Crystal; System; Method; Remark; Thermochemical threshold energy at 0 K [eV]
gas-phase ion-pair formation e⁻ + Sn(OH)(dmap) → Sn(dmap)⁺ + OH⁻ + e⁻; dmap: 1-dimethylamino-2-propoxo; PBE0-D3(BJ)//ωB97X-D3(BJ); not checked against measurements; 7.79
the gas-phase ion-pair formation e⁻ + Fe(OH)2 → Fe(OH)⁺ + OH⁻ + e⁻; -; B2GP-PLYP-D3(BJ)//ωB97X-D3(BJ); not checked against measurements; 10.42
gas-phase dissociative ionization e⁻ + GeMe(NH2)2 → GeMe(NH2)⁺ + NH2 + 2 e⁻; -; r2SCAN-D4//ωB97X-D3(BJ); not checked against measurements; 9.96
dissociative ionization of gaseous PtH by electron impact to give Pt + H⁺ + 2 e⁻; -; B2GP-PLYP-D3(BJ)//ωB97X-D3(BJ); "not checked against measurements; a ground state's spin is unsure"; 16.95
gas-phase dissociative electron attachment e⁻ + MnMe(CO) → MnMe⁻ + CO; -; r2SCAN-D4//ωB97X-D3(BJ); "not checked against measurements; a structure keeps a stray imaginary mode"; 0.42
gas-phase dissociative electron attachment e⁻ + SiMe2(OSiMe3)2 → (CH3)2SiOSi(CH3)2OSi(CH3)3⁻ (rearranged) + CH3; parent molecule: octamethyltrisiloxane; B2GP-PLYP-D3(BJ)//ωB97X-D3(BJ); not checked against measurements; 2.92
electron-induced heterolytic cleavage SnHBr3 → SnHBr2⁺ + Br⁻ in the gas phase; -; r2SCAN-D4//ωB97X-D3(BJ); not checked against measurements; 7.83
the gas-phase dissociative electron attachment e⁻ + CF2=CFCH=CH2 → CH2CHCCF2 + F⁻; parent molecule: 1,1,2-trifluoro-1,3-butadiene; B2GP-PLYP-D3(BJ)//ωB97X-D3(BJ); not checked against measurements; 1.45
gas-phase EI fragmentation pathway NbOCl + e⁻ → NbCl + O⁺ + 2e⁻; -; PBE0-D3(BJ)//ωB97X-D3(BJ); not checked against measurements; 21.11
electron-attachment-induced cleavage of vapor-phase SbOBr2 into neutral SbOBr and the atomic bromine anion; -; ωB97M-V//ωB97X-D3(BJ); not checked against measurements; -2.03
PCl⁺ + H + 2e⁻ channel in electron ionization of gaseous PHCl; -; B2GP-PLYP-D3(BJ)//ωB97X-D3(BJ); not checked against measurements; 12.11
gas-phase dissociative ionization e⁻ + ZrCpH2 → ZrH2 + Cp⁺ + 2 e⁻; -; ωB97M-V//ωB97X-D3(BJ); not checked against measurements; 13.03
gas-phase dissociative ionization e⁻ + V(iPr)Cl3 → V(iPr)Cl2 + Cl⁺ + 2 e⁻; -; B2GP-PLYP-D3(BJ)//ωB97X-D3(BJ); "not checked against measurements; spin-contaminated"; 16.20
the gas-phase dissociative ionization e⁻ + Co(CO)(NO)(N2) → Co(NO)(N2)⁺ + CO + 2 e⁻; -; B2GP-PLYP-D3(BJ)//ωB97X-D3(BJ); not checked against measurements; 8.36
the gas-phase ion-pair formation e⁻ + GaFI2 → GaFI⁺ + I⁻ + e⁻; -; CCSD(T)//ωB97X-D3(BJ); not checked against measurements; 7.97
SiCl⁻ + SiCl3 channel of dissociative attachment to Si(SiCl3)Cl in the gas phase; -; CCSD(T)//ωB97X-D3(BJ); not checked against measurements; 1.34